Q: What does DFT-PBEsol give for Ba2PdAgC (No. 123)?
A: The frequency of the lowest Γ-point optical mode (negative values denote imaginary frequencies) is 24.68 cm-1.

Q: What does PET-OMat-S (machine-learned potential) give for HP3-silicon(IV) sulfide (+1% [100] uniaxial strain, lateral dimensions fixed)?
A: The frequency of the lowest Γ-point optical mode (negative values denote imaginary frequencies) is 105.8 cm-1.